First-principles data

a-SiO2 functionalized with OH at 4.1 groups/nm², C atom (in a molecule with no bond to the surface; bonded to H, N and C; one of 2 alike) of intact adsorbed pyridine, coverage = 0.69/nm2; r²SCAN on r²SCAN+rVV10 geometries (remark: one small patch, and a learned potential made the glass; the surface is metastable, as it has a lower form); Bader charge of C (ground state) 0.42 e; Bader charge of C (with the core hole, counting its charge) -0.70 e; adsorbate's gain of Bader electrons with the core hole (which overstates the charge transfer) 0.08